Simulation summary

| Crystal | Symmetry | Case | Functional | Remark | Result |
|---|---|---|---|---|---|
| (101)-oriented alpha-cristobalite SiO2 with 4.9 Q3 Si-OH surface sites per nm² | - | band of the rock of CH3 bonded to Si (the highest in wavenumber of 3 such; 2 modes per cell) at the reacting site after the step O-H* + SiMe3(OMe) → O-SiMe2(OMe)* + CH4, 1.6 nm² supercell | rev-vdW-DF2 | such values missed their lab check in r2SCAN+rVV10; the product may have lower forms | mean harmonic wavenumber weighted by IR intensity 822 1/cm |
| diamond-cubic germanium | Fd-3m | complex formed by a substitutional antimony impurity and a substitutional aluminum impurity (Sb(Ge)–Al(Ge)), at the measured lattice, charge 0, C3v symmetry, local vibrational mode: the highest of 2, 2-fold degenerate | DFT-PBEsol | - | vibrational wavenumber in the harmonic approximation using a cell with 64 sites and a single k point 390 1/cm |
| hydroxylated monoclinic HfO2(001), with 7.6 bridging OH per nm² | - | band of the bend of OH bonded to two Hf (mixed with the antisymmetric Hf-O stretch of O bonded to three Hf; the 4th highest in wavenumber of 4 such; one mode per cell) at the reacting site after the step O-H* + O-HfCl3* → (O)2HfCl2* + HCl (earlier: HfCl4 binds at O-H and loses Cl as HCl; one surface proton had also moved), 1.1 nm² cell | r2SCAN+rVV10 | such values missed their lab check in r2SCAN+rVV10; the product may have lower forms | harmonic frequency 661 1/cm |
| ZrSiO4 | I41/amd | Y on Zr's site next to interstitial H, charge 0, C1 symmetry, local vibrational mode: the 2nd highest of 4, a bend or wag of H across its bond to O | HSE06 at r2SCAN's lattice | the structure may be metastable in r2SCAN | harmonic vibrational frequency 1259 1/cm |
| bare Al(111) | - | band of the rock of CH3 bonded to Si (the 3rd highest in wavenumber of 3 such; one mode per cell) at the reacting site before the step SiMe3* → SiMe2* + Me* (earlier: SiMe3(NMe2) dissociates at its bond to NMe2), 1.1 nm² cell | rev-vdW-DF2 | such values missed their lab check in r2SCAN+rVV10 | harmonic frequency 657 1/cm |
| clean Ru(0001) surface | - | band of the symmetric C-H stretch of CH3 bonded to O (one mode per cell) at the reacting site before the step OMe* → O* + CH3* (earlier: OMe is adsorbed alone), 1.0 nm² supercell | r2SCAN+rVV10 | such values missed their lab check in r2SCAN+rVV10 | harmonic frequency 3000 1/cm; anharmonic frequency (Morse estimate) 2869 1/cm; harmonic wavenumber ν̃ of the deuterated analogue (D instead of H) 2144 1/cm |
| clean Mo(110) surface | - | band of the up-and-down vibration of H bonded to three Mo (mixed with the in-plane vibration of H bonded to three Mo; 3 modes per cell) at the reacting site after the step SiH2* → SiH* + H* (earlier: SiH4 dissociates at its bond to H, then the fragment gives H to the face), 1.1 nm² supercell | r2SCAN+rVV10 | such values missed their lab check in r2SCAN+rVV10; the product may have lower forms | mean harmonic wavenumber weighted by IR intensity 1144 1/cm; harmonic wavenumber ν̃ of the deuterated analogue (D instead of H) 811 1/cm |
| NH2/H-terminated AlN(10-10) (one NH2 on each surface Al, one H on each surface N) | - | band of the rock of CH3 bonded to N (mixed with the antisymmetric N-C stretch of CH3 bonded to N; the 3rd highest in wavenumber of 3 such; 6 modes per cell) at the reacting site after the step N-H* + Hf(NMe2)4 → N-Hf(NMe2)3* + HNMe2, 0.9 nm² supercell | r2SCAN+rVV10 | noisy force constants; the product may have lower forms | mean harmonic wavenumber weighted by IR intensity 1085 1/cm; harmonic wavenumber ν̃ of the deuterated analogue (D instead of H) 832 1/cm |